First-principles data

Compound & Symmetry & System & Functional & Result \\
\hline
SnIrMn$_2$Sc$_3$Ge$_2$ & Amm2, No. 38 & uniaxial strain ∥ [010]: +3% & r²SCAN & density of states N(E) averaged over approximately E$_F$ ± 0.2 eV 0.415 states/eV per atom; spin polarization P close to the Fermi level -2.33 %; highest spin magnetic moment among all atomic sites 3.584 Bohr magnetons \\
Ir-Cu-Al compound Ir$_3$CuAl$_3$ & R3m, No. 160 & (10-10) plane strained biaxially by -3.6% & r²SCAN & density of states N(E) averaged over approximately E$_F$ ± 0.2 eV 0.554 states/eV per atom; strain energy E$_s$ 52.25 meV atom⁻¹; average in-plane normal stress (+ tensile, − compressive) -17.63 GPa \\